At the PBEsol with a finer k-mesh on r2SCAN+rVV10 geometries level, a shorted FeCAP made of (001)-oriented Pca21 Hf$_{0.5}$Zr$_{0.5}$O$_2$ and W(110) electrodes (8 cation planes thick, ordered alloy, bcc W strained to fit the film, abrupt single-domain model, polarization relative to cubic fluorite, Ta replacing the metal in the top electrode's first plane) (remark: not checked against measurements) shows an energy difference between the two polarisation directions (upward minus downward) of 0.56 J/m^2.

At the HISS level, O_i in a-In-Ga-Zn-O (In:Ga:Zn = 1:3:2) (remark: a learned potential made the glass; not checked against measurements; it may sooner change its charge at most sites; a lower hop is often missed) shows a standard deviation over sites of the lowest single-hop barrier (charge 0, the O-O bond passes to another pair of O) of 0.24 eV.